| formula | system | method | remark | result |
|---|---|---|---|---|
| gas-phase reaction Ge2H6 + HF → GeH3F + GeH4 | - | ωB97M(2)//PBE0-D3(BJ) | not checked against measurements | reaction enthalpy at 298 K -24.6 kJ/mol |
| gas-phase reaction Al(acac)Cl2 → Al(CH3C(O)CHC(CH2)O)Cl2 + H | acac: acetylacetonate | ωB97M(2)//PBE0-D3(BJ) | not checked against measurements | reaction enthalpy at 298 K 397.0 kJ/mol |
| gas-phase reaction HfCp2Cl2 + Si(O)(OSiH3)2 → Hf(OSiCl(OSiH3)2)Cp2Cl | second reactant: a molecular model of a silanone, which is an Si=O; surface modeled: silica | PW6B95-D3(BJ)//ωB97X-D3(BJ) | not checked against measurements | reaction enthalpy at 298 K -288.0 kJ/mol |
| gas-phase reaction Mo(Me-amd)3 + NH3 → Mo(NH2)(Me-amd)2 + HMe-amd | Me-amd: N,N'-dimethylacetamidinato | ωB97M(2)//PBE0-D3(BJ) | not checked against measurements; a ground state's spin is unsure | reaction enthalpy at 298 K 107.1 kJ/mol |
| gas-phase reaction SeH(OMe) → Se + MeOH | - | ωB97M(2)//PBE0-D3(BJ) | not checked against measurements | reaction enthalpy at 298 K 98.1 kJ/mol |
| gas-phase reaction AlHI2 → AlI + HI | - | rev-vdW-DF2//PBE0-D3(BJ) | the same calculation in ωB97M-V missed its lab check | reaction enthalpy at 298 K 181.3 kJ/mol |
| gas-phase reaction AlEt3 → AlHEt2 + C2H4 | - | r2SCAN-D4//PBE0-D3(BJ) | not checked against measurements | reaction enthalpy at 298 K 126.9 kJ/mol |
| gas-phase reaction Al(iPr)Cl2 → AlHCl2 + propene | - | ωB97M-V//PBE0-D3(BJ) | not checked against measurements | reaction enthalpy at 298 K 110.0 kJ/mol; Gibbs energy of reaction at 298 K and 1 bar 64 kJ/mol; Gibbs energy of reaction at 500 K and 1 bar 30 kJ/mol; Gibbs energy of reaction at 700 K and 1 bar -3 kJ/mol |